Calculated properties

PbCdBr₂I₂ in C2/m (under +3.38% shear between [010] and [001]) was studied in PET-OMat-S+D3(BJ) (machine-learned potential), where its lowest optical phonon at the zone centre (negative if imaginary) equals 29.34 cm⁻¹.

Cu₂InGaTe₄ in I4̄2m was studied in N12, where its lowest optical phonon at the zone centre (negative if imaginary) equals 50.74 cm⁻¹.

Ag₄S₃O₃ in P1 (+1% biaxial strain parallel to (100)) was studied in DFT-PBEsol, where its lowest optical phonon at the zone centre (negative if imaginary) equals 73.33 cm⁻¹.

Within SevenNet-0 (machine-learned potential), K₃F₂Br in Immm (uniaxial strain ∥ [100]: +3%) is found to have a lowest optical phonon at the zone centre (negative if imaginary) of 45.65 cm⁻¹.

Within HSE06+D3, H₂HgNCl in Pmma (uniaxial strain ∥ [010]: +0.5%) is found to have a lowest optical phonon at the zone centre (negative if imaginary) of 38.44 cm⁻¹.

Within DFT-r2SCAN, Cu₂ZnGeTe₄ in I4̄2m (uniaxial strain ∥ [100]: -0.75%) is found to have a lowest optical phonon at the zone centre (negative if imaginary) of 55.10 cm⁻¹.

Ta3Te4 in P63/m was studied in PET-MAD-S 1.6 (machine-learned potential), where its lowest optical phonon at the zone centre (negative if imaginary) equals 48.57 cm⁻¹.

BaSrBeAs2 in Cmc21 was studied in DFT-r2SCAN, where its lowest optical phonon at the zone centre (negative if imaginary) equals 48.46 cm⁻¹.

Within DFT-r2SCAN, CaAgBi in F4̄3m is found to have a lowest optical phonon at the zone centre (negative if imaginary) of 103.2 cm⁻¹.

C2N2 in Pbca (at 3 GPa) was studied in r²SCAN+D3(BJ), where its lowest optical phonon at the zone centre (negative if imaginary) equals 72.13 cm⁻¹.

Within DFT-HSE06, AgZr₆Al in P4/mmm is found to have a lowest optical phonon at the zone centre (negative if imaginary) of 90.35 cm⁻¹.

Au₂ZnSiO₄ in I4̄ was studied in DFT-PBEsol, where its lowest optical phonon at the zone centre (negative if imaginary) equals -114.0 cm⁻¹.